{"formula": "goethite (FeO(OH))", "sg": "Pnma", "xc": "hybrid DFT (HSE06)", "computed direct gap Eg^dir [eV]": 3.32}
{"formula": "NaLaTe2O6", "sg": "C2/c", "xc": "DFT (r2SCAN)", "computed direct gap Eg^dir [eV]": 3.45, "computed electronic band gap Eg with SOC included [eV]": 3.37}
{"formula": "NaBaLaCl6", "sg": "P-31c", "xc": "hybrid DFT (HSE06)", "computed direct gap Eg^dir [eV]": 6.69, "computed electronic band gap Eg with SOC included [eV]": 6.56}
{"formula": "Cd4Al6O12Se", "sg": "I-43m", "xc": "hybrid DFT (HSE06)", "computed direct gap Eg^dir [eV]": 4.11, "computed electronic band gap Eg with SOC included [eV]": 4.04}
{"formula": "ordered Rb0.5K0.5LiTe", "sg": "P4mm", "xc": "r2SCAN+rVV10", "computed direct gap Eg^dir [eV]": 2.96, "computed electronic band gap Eg with SOC included [eV]": 2.69}
{"formula": "Rb2AlPu3O12", "sg": "R-3m", "xc": "hybrid DFT (HSE06)", "computed direct gap Eg^dir [eV]": 2.39}
{"formula": "C10H6N4O5Zn", "sg": "P-1", "xc": "hybrid DFT (HSE06)", "computed direct gap Eg^dir [eV]": 2.63, "computed electronic band gap Eg with SOC included [eV]": 2.63}
{"formula": "CsNaThF6", "sg": "P-3", "xc": "hybrid DFT (HSE06)", "computed direct gap Eg^dir [eV]": 9.03, "computed electronic band gap Eg with SOC included [eV]": 8.82, "computed lowest direct energy gap with spin–orbit effects [eV]": 8.88}
{"formula": "Zn(NH3)2Cl2", "sg": "Ima2", "xc": "r2SCAN+rVV10", "computed direct gap Eg^dir [eV]": 4.89}
{"formula": "RbTlZrS3", "sg": "P21/m", "xc": "hybrid DFT (HSE06)", "computed direct gap Eg^dir [eV]": 1.93, "computed electronic band gap Eg with SOC included [eV]": 1.92, "computed lowest direct energy gap with spin–orbit effects [eV]": 1.92}
{"formula": "Sr4Fe3O10", "sg": "P-1", "xc": "hybrid DFT (HSE06)", "computed direct gap Eg^dir [eV]": 0.90}
{"formula": "C8H12N2O3", "sg": "P21", "xc": "hybrid DFT (HSE06)", "computed direct gap Eg^dir [eV]": 6.84, "computed electronic band gap Eg with SOC included [eV]": 6.84}
{"formula": "Ag2PbMgCl6", "sg": "R3", "xc": "hybrid DFT (HSE06)", "computed direct gap Eg^dir [eV]": 4.53, "computed electronic band gap Eg with SOC included [eV]": 3.87, "computed lowest direct energy gap with spin–orbit effects [eV]": 3.95}
{"formula": "ordered CsCeSe0.5S1.5", "sg": "P3m1", "xc": "hybrid DFT (HSE06)", "computed direct gap Eg^dir [eV]": 2.96}
{"formula": "RbCmW2O8", "sg": "C2/c", "xc": "hybrid DFT (HSE06)", "computed direct gap Eg^dir [eV]": 5.00, "computed electronic band gap Eg with SOC included [eV]": 4.30}
{"formula": "DyTmAg2Se4", "sg": "Cmm2", "xc": "hybrid DFT (HSE06)", "remark": "4f levels left out", "computed direct gap Eg^dir [eV]": 1.83}
{"formula": "ZnMoF6", "sg": "R-3", "xc": "GW (G0W0@r2SCAN)", "computed direct gap Eg^dir [eV]": 3.66, "computed electronic band gap Eg with SOC included [eV]": 3.55, "separation of the spin-resolved valence band edges Ev↑ and Ev↓ [eV]": 3.83, "absolute energy difference between the majority- and minority-spin CBMs [eV]": 0.85, "spectral weight of the quasiparticle peak at the VBM": 0.77, "Z factor at the conduction band edge": 0.77}
{"formula": "KCaCeBr6", "sg": "P-31c", "xc": "r2SCAN+U", "computed direct gap Eg^dir [eV]": 2.15}
{"formula": "C24H12Br2O6", "sg": "P-1", "xc": "hybrid DFT (HSE06)", "computed direct gap Eg^dir [eV]": 4.55, "computed electronic band gap Eg with SOC included [eV]": 4.48}
{"formula": "NaLi2RhH6", "sg": "P-3m1", "xc": "DFT (r2SCAN)", "computed direct gap Eg^dir [eV]": 3.55}
{"formula": "CeYS3", "sg": "Pnma", "xc": "hybrid DFT (HSE06)", "computed direct gap Eg^dir [eV]": 1.57}
{"formula": "Ca3FeN3", "sg": "Cmcm", "xc": "hybrid DFT (HSE06)", "computed direct gap Eg^dir [eV]": 1.69}
{"formula": "Nb2O2(Se2O5)(SeO3)2", "sg": "Pc", "xc": "hybrid DFT (HSE06)", "computed direct gap Eg^dir [eV]": 3.73, "computed electronic band gap Eg with SOC included [eV]": 3.70}
{"formula": "C15H9F5N2O2", "sg": "P-1", "xc": "hybrid DFT (HSE06)", "computed direct gap Eg^dir [eV]": 4.11, "computed electronic band gap Eg with SOC included [eV]": 4.09}